tetra-auricupride (AuCu), Ti replacing Cu (Ti_Cu), 1 in 16 by r2SCAN+SOC => energy of substitution -0.77 eV
Sr2CuO3 (space group Immm), Al replacing Cu (Al_Cu), 1 in 5 by r2SCAN (remark: doubtful: the average over energy may be far from the value at the Fermi level itself, and can even change the other way) => electronic density of states near the Fermi level (within about 0.4 eV) 0.136 states/eV per atom
Co4GaSe8 (space group F-43m) by PET-OMat-S (machine-learned potential) (remark: without LO-TO splitting) => highest optical phonon frequency at Γ 282 cm⁻¹
(110) CoNiGeSi surface (space group Pmm2), 6.7 Å film by PBEsol => total magnetic moment per atom 0.02 μB/atom
Sr2MgAg (space group Fm-3m) by HSE06 => electronic density of states near the Fermi level (within about 0.4 eV) 0.711 states/eV per atom
SnGeSTe (space group Pm) by rVV10 => lowest zone-center optical phonon frequency (negative if imaginary) 27.43 cm⁻¹
TeSe2 (space group C2), 2D sheet, 2 layers by HISS => conduction-band effective mass 0.60 m_0
BaLa2Co (space group R3m), Ru substituting for Co, 1 in 7 by WC (remark: doubtful: it includes the strain energy of another functional's geometry) => energy of substitution -0.68 eV
(001) AlNbO4 surface (space group P2/c), 4.9 Å film by r2SCAN => ionization potential 7.12 eV
CsTaP2O8 (space group C2/m) by DD-RSH-CAM => theoretical maximum gap around the Fermi energy 7.606 eV, theoretical energy gap between occupied and unoccupied states 7.606 eV
Co5Ga6 (space group Immm), (001) surface, 6.0 Å film by r2SCAN => mean nearest-neighbor separation 2.410 angstrom, slab thickness between the outermost nuclei 4.299 angstrom, minimum atomic pair distance r_min 2.365 angstrom
HgNO3I (space group Pnma), 2D sheet, 2 layers by PBEsol+D3(BJ) => ionization potential 6.45 eV
Mg2Sc2Au2AgZn (space group P-4m2), neutral Sc monovacancy (V_Sc), 32-atom cell by r2SCAN => electronic density of states near the Fermi level (within about 0.4 eV) 0.523 states/eV per atom
(001) Sc3Te4 surface (space group C2/m), 18.8 Å film by PBEsol => WF 4.65 eV
(100) YGeS surface (space group I4/mmm), 7.5 Å film by HSE06 (remark: doubtful) => WF 4.72 eV
MgY4Ga3 (space group P4/mmm), Zn replacing Mg (Zn_Mg), 1 in 4 by PET-OMAD-S (machine-learned potential) => energy of substitution -0.69 eV
TiZnBi, (001)-oriented film, about 14 Å thick ({001} on the underlying tetragonal axes), with Sn for the outermost Bi by SOGGA => electronic density of states near the Fermi level (within about 0.2 eV) 0.640 states/eV per atom
VCr4Al (space group F-43m), Fe substituting for Cr, 1 in 16 by r2SCAN => electronic density of states near the Fermi level (within about 0.4 eV) 0.579 states/eV per atom
Ba4Mg4Ag4AlGa3 (space group R3m) by PET-OMAD-S (machine-learned potential) => B0 33 GPa
YbAuSb (space group P63mc) by PBEsol => E_form -0.81 eV/atom
TiV8Mo3 (space group P3m1), W substituting for Mo (next to 3 Mo, 1 Ti and 12 V), 1 in 9 by PBEsol => electronic density of states near the Fermi level (within about 0.4 eV) 0.804 states/eV per atom
Ru4Al5Ge (space group Cmmm) by SCAN (remark: doubtful: it includes the strain energy of another functional's geometry) => enthalpy of mixing ΔH_mix from the I4/mmm end members Ru2Al3 and Ru2Ge3 -17.67 meV/atom
Zr4CoNi3 (space group Pmm2), Y replacing Zr (Y_Zr) (next to 4 Co and 3 Ni), 1 in 16 by PBEsol => energy of substitution 0.61 eV
GaS (space group R-3m), Te substituting for Ga, 1 in 14 by r2SCAN+D3(BJ) => unit cell dimension a 3.656 angstrom, c 23.10 angstrom, average distance from the dopant site to its 4 nearest neighbors 2.747 angstrom, relative variation of the volume per atom 3.245 %